Computed values

Task: estimate the DFT (LDA) result for Mg2SnSiN4 (space group No. 6) (remark: doubtful: it includes the strain energy of another functional's geometry).
Answer: mixing enthalpy with respect to R3m MgSnN2 and R3m MgSiN2 20.00 meV per atom

Q: What does DFT-r2SCAN give for Mg4Sn3SiN8 (space group No. 160)?
A: The mixing enthalpy with respect to R3m MgSnN2 and R3m MgSiN2 is 14.81 meV per atom.